When the (13-1) surface of Cs2TeSeS (Cc) is calculated with r2SCAN+rVV10, the surface energy is 0.33 J/m².
When the (0001) surface of Mo2Si2P5 (R3m) is calculated with r2SCAN+D4, the surface energy is 0.15 J/m².
We ran DFT-r2SCAN on the (100) surface of Co6NiCuB4 (Pm) and found that its surface energy is 2.76 J/m².
When the (221) surface of Cs3BiTe3 (P213) is calculated with r2SCAN+rVV10 (remark: perhaps lowered by a distortion), the surface energy is 0.27 J/m².
When the (10-14) surface of In2Ta4O11 (R-3c) is calculated with DFT-r2SCAN, the surface energy is 0.76 J/m².
When the (100) surface of HfW2O8 (C2/c) is calculated with DFT-r2SCAN, the surface energy is 0.23 J/m².
We ran DFT-r2SCAN on the (11-20) surface of Y3NiRh2 (P-3m1) (treated as non-magnetic) and found that its surface energy is 1.29 J/m².
We ran r2SCAN+rVV10 on the (13-1) surface of Te3Se3 (Cm) and found that its surface energy is 0.07 J/m².
When the (001) surface of Na2Cd3SnO6 (Fddd) is calculated with DFT-r2SCAN, the surface energy is 0.87 J/m².
We ran r2SCAN+rVV10 on the (-111) surface of Cs4Te3S3 (P1) and found that its surface energy is 0.27 J/m².
When the (100) surface of Na3BiSe3 (P213) is calculated with r2SCAN+rVV10, the surface energy is 0.41 J/m².
When the (010) surface of PtAg2H2 (Cmcm) is calculated with r2SCAN+D4, the surface energy is 0.22 J/m².
When the (010) surface of CdZn2Ge3As2P4 (Fdd2) is calculated with DFT-r2SCAN, the surface energy is 0.70 J/m².
When the (01-12) surface of Sn4O3S (R3) is calculated with r2SCAN+rVV10, the surface energy is 0.40 J/m².
We ran r2SCAN+rVV10 on the (14-50) surface of Cd6InSb4I3 (R3) and found that its surface energy is 0.38 J/m².
When the (0001) surface of W7O18(PO4)2 (P321) is calculated with r2SCAN+U, the surface energy is 0.13 J/m².
When the (0001) surface of PtTe5 (P-3m1) is calculated with r2SCAN+D4, the surface energy is 0.16 J/m².
We ran DFT-r2SCAN on the (01-15) surface of ZnInPTe (R3m) (remark: may be polar) and found that its surface energy is 0.68 J/m².
We ran r2SCAN+rVV10 on the (311) surface of LiIn2S4 (Fd-3m) and found that its surface energy is 0.28 J/m².
When the (0001) surface of lead niobate (P-3) is calculated with DFT-r2SCAN (remark: may be polar), the surface energy is 1.30 J/m².
When the (213) surface of ZnAlNOF6 (Imma) is calculated with r2SCAN+rVV10 (remark: perhaps lowered by a distortion), the surface energy is 0.46 J/m².
When the (001) surface of Fe3Ni3B2 (P21) is calculated with DFT-r2SCAN, the surface energy is 2.60 J/m².
When the (0001) surface of ScTi3B6C (R3m) is calculated with DFT-r2SCAN, the surface energy is 3.57 J/m².
We ran DFT-r2SCAN on the (11-1) surface of LaMg3Sb5Se6S6 (Cm) and found that its surface energy is 0.26 J/m².
We ran DFT-r2SCAN on the (120) surface of LaLuWB6 (Pbam) and found that its surface energy is 2.28 J/m².
We ran r2SCAN+rVV10 on the (11-1) surface of Rb4Te3S3 (P1) and found that its surface energy is 0.30 J/m².
When the (112) surface of MgCd2Sb6 (I4122) is calculated with r2SCAN+rVV10, the surface energy is 0.57 J/m².
When the (10-11) surface of TiMo2 (P-3m1) is calculated with r2SCAN+rVV10, the surface energy is 3.07 J/m².
When the (11-22) surface of Zr5Al4 (P63/mcm) is calculated with DFT-r2SCAN, the surface energy is 1.74 J/m².
We ran DFT-r2SCAN on the (111) surface of RuGa2Al (P42/mnm) (remark: may be polar) and found that its surface energy is 1.43 J/m².
We ran DFT-r2SCAN on the (110) surface of AlTi2AsO8 (I-42d) and found that its surface energy is 0.92 J/m².
When the (100) surface of TlFeO3 (Pnma) is calculated with r2SCAN+U, the surface energy is 1.07 J/m².